Simulation summary

Within r2SCAN, a Ga atom (bonded to 4 O at 1.80 to 1.93 Å) in amorphous In-Ga-Zn-O (In:Ga:Zn = 1:3:2) (defect-free, quenched sample 2) (remark: such values missed their lab check; a learned potential made the glass) is found to have a nuclear quadrupole coupling constant C_Q of ⁷¹Ga of 27.3 MHz and an asymmetry ηQ of the quadrupole coupling tensor of 0.62.

Within LAK on r2SCAN geometries, a Ga atom (bonded to 4 O at 1.82 to 1.91 Å) in amorphous In-Ga-Zn oxide (In:Ga:Zn = 1:1:2) (defect-free, quenched sample 4) (remark: such values missed their lab check; a learned potential made the glass) is found to have a nuclear quadrupole coupling constant C_Q of ⁷¹Ga of 19.0 MHz.

A Ga atom (bonded to 4 O; 2.57 Å from the defect) at an O vacancy (charge +2; the missing O was bonded to 1 In and 2 Ga; nearest metals In at 2.0 Å, Ga at 2.6 Å, Ga at 2.7 Å, Zn at 3.1 Å and Zn at 3.3 Å) in amorphous In-Ga-Zn oxide (In:Ga:Zn = 2:1:1) was studied in LAK on r2SCAN geometries (remark: such values missed their lab check; a learned potential made the glass; the sign means little, as η is near 1), where its nuclear quadrupole coupling constant C_Q of ⁷¹Ga equals -26.5 MHz.

Within HSE06 on r2SCAN geometries, a Ga atom (bonded to 5 O at 1.89 to 2.01 Å) in low-density amorphous structure of InGaZnO4 at 5.53 grams per cubic centimetre (defect-free, quenched sample 6) (remark: such values missed their lab check; a learned potential made the glass) is found to have a nuclear quadrupole coupling constant C_Q of ⁷¹Ga of -8.0 MHz.